First-principles data

| formula | system | theory | remark | shortest bond length between an W atom of the adsorbate and an O atom of the surface [Å] | shortest bond length between an F atom of the adsorbate and an Al atom of the surface [Å] | shortest hydrogen bond donated by surface O-H groups, H···F distance [Å] | largest adsorption-induced change in W-F bond length [Å] |
|---|---|---|---|---|---|---|---|
| WF6 adsorbed on AlN(10-10), with one OH on each top Al and one H on each top N | coverage 1.08 per nm², intact | r2SCAN+rVV10 | partly dissociated, with a bond stretched by over 18%; the surface is metastable, as it has a lower form; at best metastable, as a reacted form is lower in r2SCAN+rVV10; a bond of the surface opens | 1.81 | 1.80 | 1.56 | 0.355 |